Simulation summary

At the CCSD(T)//ωB97X-D3(BJ) level, the dissociative (e,2e) reaction of gas-phase SF2Cl leading to neutral SF2 and the Cl⁺ ion (remark: not checked against measurements) shows a thermochemical threshold energy at 0 K of 13.85 eV.
At the PBE0-D3(BJ)//ωB97X-D3(BJ) level, the dissociative (e,2e) reaction of gas-phase C2H6 leading to neutral C2H5 and the H⁺ ion (parent molecule: ethane) shows a thermochemical threshold energy at 0 K of 17.76 eV.